crystal & symmetry & system & theory & result \\
\hline
2H-tin disulfide & P-3m1, #164 & two-dimensional structure, 4 layers & PBE+D3(BJ) & average nearest-neighbor distance 2.584 Å; thickness t measured between outermost atomic centres 20.42 Å; mean interlayer distance 5.819 Å \\
GaAl4P4As & Cm & (010) surface, 7.9 Å film & PBE & average nearest-neighbor distance 2.360 Å; height difference between the highest and lowest nuclei in the film 6.554 Å; shortest interatomic distance d_min 2.334 Å \\
CaZrNP & R3m & (11-20) surface, 3.5 Å film & PBE & average nearest-neighbor distance 2.231 Å; height difference between the highest and lowest nuclei in the film 2.548 Å; shortest interatomic distance d_min 1.985 Å \\
tetragonal Ti3Nb & I4/mmm, #139 & (100) facet, 5.9 Å film & PBEsol & average nearest-neighbor distance 2.683 Å; height difference between the highest and lowest nuclei in the film 3.731 Å; shortest interatomic distance d_min 2.662 Å \\